DFT results

α-cristobalite SiO2(101) with 4.9 single silanols per nm², etch step (*NH)Si(CH3)3 + HF(g) → *NH2 + SiF(CH3)3(g) (HF breaking the last Si-N back bond), 1.63 nm² cell / r2SCAN+rVV10 (remark: not checked against measurements; a proton is already shared or passed in the adsorbed state) / adsorption energy before reaction (negative if bound): -0.87 eV
bare GaAs(001)-c(4×4) (β structure), reaction CCl4(g) → CCl3* + Cl* (dissociative adsorption) at the two atoms of one dimer (bare As and bare As), at the center dimer of a dimer block, 1.28 nm² supercell / r2SCAN+rVV10 (remark: not checked against measurements) / adsorption energy before reaction (negative if bound): -0.42 eV / reaction energy (from the separated reactants to the product): -0.15 eV